Calculated properties

[r²SCAN+rVV10] BiIn2Te4 (I4/m): density of states effective mass for electrons = 0.65 m_0, CB effective density of states at 300 K = 1.3e+19 per cm³, energy of the next same-spin conduction band above the lowest conduction band = 1.10 eV, hole eff. mass = 0.61 m_0, m*_DOS,h = 3.2 m_0, effective density of states at the valence band edge at 300 K = 1.4e+20 per cm³
[r²SCAN+rVV10] ZrSn2F8 (#12): in-plane conduction-band effective mass = 1.5 m_0, density of states effective mass for electrons = 3.1 m_0, CB effective density of states at 300 K = 1.4e+20 per cm³, energy offset of the second conduction band from the first = 0.14 eV, hole eff. mass = 1.8 m_0, in-plane hole effective mass m*_h,∥ = 1.4 m_0
[r²SCAN+rVV10] BaPd2Bi2 (#139): mean Ba Bader volume = 28.1 Å3, mean Pd Bader volume = 23.2 Å3, mean Bi Bader volume = 29.6 Å3
[r²SCAN] NaCr2CmO8 (I-4m2): formation energy = -2.35 eV atom⁻¹